First-principles data

Nb$_{10}$W (space group C2/m) was studied in HSE06 hybrid DFT (remark: doubtful: the cells may differ in a second way, such as a distortion that only some of them made, so their differences needn't come from the stated change), where its density of states N(E) averaged over approximately E$_{F}$ ± 0.4 eV equals 1.096 states/eV per atom.

Within r2SCAN meta-GGA, V$_{3}$MnGa$_{2}$C$_{2}$ (space group P$\bar{6}$m2) is found to have a density of states N(E) averaged over approximately E$_{F}$ ± 0.4 eV of 0.453 states/eV per atom, a spin polarization near E$_{F}$ of -19.12 %, a highest spin moment of any atom of 2.877 Bohr magnetons and a total-energy difference E − E(ordered P3m1) of -0.306 meV atom⁻¹.

Within r2SCAN meta-GGA, Hf3ZrSe7Te (space group P3m1) is found to have a density of states N(E) averaged over approximately E$_{F}$ ± 0.4 eV of 0.170 states/eV per atom.

Ta2WVS8 (space group Imm2) was studied in rev-vdW-DF2, where its density of states N(E) averaged over approximately E$_{F}$ ± 0.4 eV equals 0.567 states/eV per atom.

Within SCAN, Co$_{4}$CuSe$_{8}$ (space group F$\bar{4}$3m) (+1% biaxial strain in the (111) plane) is found to have a density of states N(E) averaged over approximately E$_{F}$ ± 0.4 eV of 0.462 states/eV per atom.

Within optB88-vdW, NbSi (space group Amm2) is found to have a density of states N(E) averaged over approximately E$_{F}$ ± 0.4 eV of 0.501 states/eV per atom.

Within HSE06+D3(BJ), Sn$_{4}$S$_{5}$Te$_{3}$ (space group P3m1) is found to have a density of states N(E) averaged over approximately E$_{F}$ ± 0.4 eV of 0.174 states/eV per atom.

Within HSE06 hybrid DFT, AuSbAs (space group P2$_{1}$3) is found to have a density of states N(E) averaged over approximately E$_{F}$ ± 0.4 eV of 0.341 states/eV per atom.

Mn$_{2}$Ni$_{3}$AlS$_{8}$ (space group R$\bar{3}$m) was studied in HISS, where its density of states N(E) averaged over approximately E$_{F}$ ± 0.4 eV equals 0.258 states/eV per atom, its spin polarization near E$_{F}$ equals -78.56 % and its highest spin moment of any atom equals 4.434 Bohr magnetons.

Y$_{5}$Ti$_{3}$N$_{8}$ (space group R$\bar{3}$m) (-1.6% uniaxial strain along [1-100]) was studied in r2SCAN meta-GGA, where its density of states N(E) averaged over approximately E$_{F}$ ± 0.4 eV equals 0.271 states/eV per atom, its E$_{strained}$ − E$_{unstrained}$ equals 3.488 meV atom⁻¹ and its uniaxial stress (+ tensile, − compressive) equals -5.655 GPa.

Y$_{3}$Pd$_{2}$Al$_{7}$ (space group R$\bar{3}$m) (+2% uniaxial strain along [0001]) was studied in rMS-RPBEl, where its density of states N(E) averaged over approximately E$_{F}$ ± 0.4 eV equals 0.464 states/eV per atom, its E$_{strained}$ − E$_{unstrained}$ equals 3.528 meV atom⁻¹ and its uniaxial stress (+ tensile, − compressive) equals 3.073 GPa.

Cr$_{4}$CP$_{3}$ (space group C2) (at 4 GPa) was studied in DFT (PBEsol), where its density of states N(E) averaged over approximately E$_{F}$ ± 0.4 eV equals 0.657 states/eV per atom.

Within SOGGA11, MoSe3 (space group P21/c) is found to have a density of states N(E) averaged over approximately E$_{F}$ ± 0.4 eV of 0.423 states/eV per atom.

Within optB88-vdW, TiCu$_{3}$Al$_{2}$ (space group P6$_{3}$/mmc) is found to have a density of states N(E) averaged over approximately E$_{F}$ ± 0.4 eV of 0.479 states/eV per atom.

Within BEEF-vdW, Mn$_{3}$Co$_{4}$Ge (space group Cmcm) is found to have a density of states N(E) averaged over approximately E$_{F}$ ± 0.4 eV of 0.578 states/eV per atom, a spin polarization near E$_{F}$ of 73.97 % and a highest spin moment of any atom of 2.977 Bohr magnetons.

ScMnPb (space group Pnma) was studied in HSE06 hybrid DFT, where its density of states N(E) averaged over approximately E$_{F}$ ± 0.4 eV equals 0.487 states/eV per atom and its highest spin moment of any atom equals 4.237 Bohr magnetons.

VPt$_{3}$Se$_{4}$Te$_{4}$ (space group P3m1) (no spin) was studied in r2SCAN+D3(BJ), where its density of states N(E) averaged over approximately E$_{F}$ ± 0.4 eV equals 0.461 states/eV per atom and its total energy referenced to the ferromagnetically initialised calculation equals 421.4 meV per V atom.

Within r2SCAN+SOC, UAs$_{2}$ (space group Pnma) is found to have a density of states N(E) averaged over approximately E$_{F}$ ± 0.4 eV of 0.804 states/eV per atom, a highest spin moment of any atom of 1.907 Bohr magnetons and a largest orbital moment magnitude on any atom of 1.166 Bohr magnetons. Measurements on UAs2 (P4/nmm) find an ordered moment of 1.61 μB (for U, neutron diffraction).

BaCaSi$_{4}$ (space group P6/mmm) was studied in HSEsol, where its density of states N(E) averaged over approximately E$_{F}$ ± 0.4 eV equals 0.415 states/eV per atom.

Within DFT-LDA, Ti4Ni4GeSi3 (space group Pm) (-0.5% uniaxial strain along [100]) is found to have a density of states N(E) averaged over approximately E$_{F}$ ± 0.4 eV of 0.537 states/eV per atom.

Within r2SCAN meta-GGA, NaLaNiCuAs2 (space group P-6m2) (-0.8% biaxial strain in the (0001) plane) is found to have a density of states N(E) averaged over approximately E$_{F}$ ± 0.4 eV of 0.475 states/eV per atom, an E$_{strained}$ − E$_{unstrained}$ of 1.662 meV atom⁻¹ and a mean biaxial stress (tension positive) of -1.660 GPa.

Within DFT-LDA, Hf4Ta4TeSe3 (space group I4mm) is found to have a density of states N(E) averaged over approximately E$_{F}$ ± 0.4 eV of 0.587 states/eV per atom.

Within PBEsol+SOC, Sc2Pt9Ga (space group P4/mmm) is found to have a density of states N(E) averaged over approximately E$_{F}$ ± 0.4 eV of 0.606 states/eV per atom.

MnAl12 (space group Im-3) (+1.5% uniaxial strain along [111]) was studied in vdW-DF-C09, where its density of states N(E) averaged over approximately E$_{F}$ ± 0.4 eV equals 0.298 states/eV per atom.